Simulation summary

Crystal; System; Method; Remark; Result
O vacancy near the SiO2/Si0.75Ge0.25(110) interface, with Si0.75Ge0.25 strained to Si; 3.4 Å into the amorphous SiO2 from interface 2, at a site bonded to 2 Si; HSE; "one site in one model; a metastable level; the carrier is trapped on other atoms nearby; its rebonding leaves an atom further out short of a bond; this method missed its lab check"; "vertical level above valence band of Si0.75Ge0.25 (charge +1 to +2) 0.03 eV; relaxation energy after the vertical transition (charge +1 to +2) 0.14 eV; mass-weighted displacement ΔQ between the charge states (+2/+1) 2.7 amu^½ Å"
near-interface hydrogen interstitial in HfO2/SiO2/strained Si0.75Ge0.25(001) (lattice-matched in plane to Si); 0.6 Å into the Si0.75Ge0.25 from interface 1, the upper (001) face of Si0.75Ge0.25 against SiO2, bonded to 2 Si at charge +1, bonded to 1 Si at charge -1; HSE; "one site in one model; a metastable level; this method missed its lab check; includes rebonding"; "vertical level above valence band of Si0.75Ge0.25 (charge 0 to +1) 0.24 eV; relaxation energy after the vertical transition (charge 0 to +1) 0.49 eV; mass-weighted displacement ΔQ between the charge states (+1/0) 3.1 amu^½ Å"